Computed values

Task: estimate the r²SCAN+rVV10 result for HfO2:Y (Pca2₁, 6.25% cation-site substitution, 1.56% of O sites vacant for charge balance) (film orientation (111), biaxial strain -2%, alloy model: one Hf30Y2O63 SQS, domain state: single, tensor axes: 1 = long axis, 3 = P direction from the fluorite reference) (remark: not checked against measurements).
Answer: stiffness coefficient C44 94 GPa, stiffness coefficient C55 94 GPa and stiffness coefficient C66 133 GPa

Task: estimate the r²SCAN result for polar orthorhombic (Pca21) Hf0.5Zr0.5O2 with Al on 6.25% of the cation sites and compensating vacancies on 1.56% of the O sites ((001) film at -1% biaxial strain, one quasi-random Hf15Zr15Al2O63 cell, single domain, axis 1 the long one and 3 along the polarization as counted from fluorite) (remark: not checked against measurements).
Answer: stiffness coefficient C44 70 GPa, stiffness coefficient C55 61 GPa and stiffness coefficient C66 106 GPa

Task: estimate the r²SCAN+rVV10 result for ZrO2:In (Pca2₁, 6.25% cation-site substitution, 1.56% of O sites vacant for charge balance) (film orientation (001), biaxial strain +2%, alloy model: one Zr30In2O63 SQS, domain state: single, tensor axes: 1 = long axis, 3 = P direction from the fluorite reference) (remark: not checked against measurements).
Answer: stiffness coefficient C44 76 GPa, stiffness coefficient C55 62 GPa and stiffness coefficient C66 90 GPa

Task: estimate the r²SCAN+rVV10 result for HfO2:Lu (Pca2₁, 18.8% cation-site substitution, 4.69% of O sites vacant for charge balance) (0 GPa, Hf26Lu6O61 quasirandom supercell, single configuration, single domain, 1-axis on the long axis, 3-axis on the polarization vector as defined from cubic fluorite) (remark: not checked against measurements; the polar phase is strongly distorted; a more distorted form of the stress-free polar phase is lower).
Answer: stiffness coefficient C44 60 GPa, stiffness coefficient C55 58 GPa and stiffness coefficient C66 87 GPa

Task: estimate the r²SCAN+rVV10 result for ZrO2:Al (Pca2₁, 6.25% cation-site substitution, 1.56% of O sites vacant for charge balance) (film orientation (001), biaxial strain -1%, alloy model: one Zr30Al2O63 SQS, domain state: single, tensor axes: 1 = long axis, 3 = P direction from the fluorite reference) (remark: not checked against measurements).
Answer: stiffness coefficient C44 65 GPa, stiffness coefficient C55 52 GPa and stiffness coefficient C66 103 GPa

Task: estimate the GGA-PBEsol result for ZrO2 (polar orthorhombic, No. 29) doped with La and Ta on 6.25% and 6.25% of the cation sites respectively (film orientation (001), biaxial strain 0%, alloy model: one Zr28La2Ta2O64 SQS, domain state: single, tensor axes: 1 = long axis, 3 = P direction from the fluorite reference) (remark: not checked against measurements).
Answer: stiffness coefficient C44 77 GPa, stiffness coefficient C55 75 GPa and stiffness coefficient C66 110 GPa

Task: estimate the r²SCAN result for polar orthorhombic (Pca21) Hf0.5Zr0.5O2 with Sr on 6.25% of the cation sites and compensating vacancies on 3.12% of the O sites ((001) film at 0% biaxial strain, one quasi-random Hf15Zr15Sr2O62 cell, single domain, axis 1 the long one and 3 along the polarization as counted from fluorite) (remark: not checked against measurements).
Answer: stiffness coefficient C44 85 GPa, stiffness coefficient C55 72 GPa and stiffness coefficient C66 100 GPa

Task: estimate the r²SCAN+rVV10 result for HfO2:Ca (Pca2₁, 3.12% cation-site substitution, 1.56% of O sites vacant for charge balance) (film orientation (111), biaxial strain -3%, alloy model: one Hf31CaO63 SQS, domain state: single, tensor axes: 1 = long axis, 3 = P direction from the fluorite reference) (remark: not checked against measurements).
Answer: stiffness coefficient C44 96 GPa, stiffness coefficient C55 99 GPa and stiffness coefficient C66 137 GPa

Task: estimate the r²SCAN result for HfO2 (polar orthorhombic, No. 29) doped with Y and Nb on 6.25% and 6.25% of the cation sites respectively (film orientation (001), biaxial strain -2%, alloy model: one Hf28Y2Nb2O64 SQS, domain state: single, tensor axes: 1 = long axis, 3 = P direction from the fluorite reference) (remark: not checked against measurements).
Answer: stiffness coefficient C44 96 GPa, stiffness coefficient C55 102 GPa and stiffness coefficient C66 150 GPa

Task: estimate the LDA result for Hf0.5Zr0.5O2:Sc (Pca2₁, 6.25% cation-site substitution, 1.56% of O sites vacant for charge balance) (film orientation (001), biaxial strain +3%, alloy model: one Hf15Zr15Sc2O63 SQS, domain state: single, tensor axes: 1 = long axis, 3 = P direction from the fluorite reference) (remark: not checked against measurements).
Answer: stiffness coefficient C44 79 GPa, stiffness coefficient C55 66 GPa and stiffness coefficient C66 95 GPa

Q: What does HSE06 give for polar orthorhombic (Pca21) ZrO2 with La on 3.12% of the cation sites, Y on 3.12% of the cation sites and compensating vacancies on 1.56% of the O sites (stress-free, one quasi-random Zr30LaYO63 cell, single domain, axis 1 the long one and 3 along the polarization as counted from fluorite) (remark: not checked against measurements)?
A: The stiffness coefficient C44 is 84 GPa, the stiffness coefficient C55 is 74 GPa and the stiffness coefficient C66 is 108 GPa.

Q: What does LDA give for ZrO2:Sr (Pca2₁, 3.12% cation-site substitution, 1.56% of O sites vacant for charge balance) (film orientation (111), biaxial strain 0%, alloy model: one Zr31SrO63 SQS, domain state: single, tensor axes: 1 = long axis, 3 = P direction from the fluorite reference) (remark: not checked against measurements)?
A: The stiffness coefficient C44 is 83 GPa, the stiffness coefficient C55 is 85 GPa and the stiffness coefficient C66 is 116 GPa.

Task: estimate the r²SCAN+rVV10 result for polar orthorhombic (Pca21) Hf0.5Zr0.5O2 with La on 6.25% of the cation sites and compensating vacancies on 1.56% of the O sites ((111) film at +1% biaxial strain, one quasi-random Hf15Zr15La2O63 cell, single domain, axis 1 the long one and 3 along the polarization as counted from fluorite) (remark: not checked against measurements).
Answer: stiffness coefficient C44 83 GPa, stiffness coefficient C55 74 GPa and stiffness coefficient C66 107 GPa

Task: estimate the r²SCAN+rVV10 result for Gd,F-codoped polar orthorhombic Hf0.5Zr0.5O2 (Pca2₁) with Gd on 3.12% of cation sites and F on 1.56% of anion sites (0 GPa, Zr16Hf15GdO63F quasirandom supercell, single configuration, single domain, 1-axis on the long axis, 3-axis on the polarization vector as defined from cubic fluorite) (remark: not checked against measurements).
Answer: stiffness coefficient C44 91 GPa, stiffness coefficient C55 91 GPa and stiffness coefficient C66 129 GPa

Q: What does LDA give for polar orthorhombic (Pca21) HfO2 with Pb on 6.25% of the cation sites and compensating vacancies on 3.12% of the O sites (stress-free, one quasi-random Hf30Pb2O62 cell, single domain, axis 1 the long one and 3 along the polarization as counted from fluorite) (remark: not checked against measurements)?
A: The stiffness coefficient C44 is 89 GPa, the stiffness coefficient C55 is 91 GPa and the stiffness coefficient C66 is 117 GPa.

Q: What does GGA-PBEsol give for polar orthorhombic (Pca21) HfO2 with Mn on 9.38% of the cation sites and compensating vacancies on 4.69% of the O sites (stress-free, one quasi-random Hf29Mn3O61 cell, single domain, axis 1 the long one and 3 along the polarization as counted from fluorite) (remark: not checked against measurements; the polar phase is strongly distorted)?
A: The stiffness coefficient C44 is 63 GPa, the stiffness coefficient C55 is 40 GPa and the stiffness coefficient C66 is 61 GPa.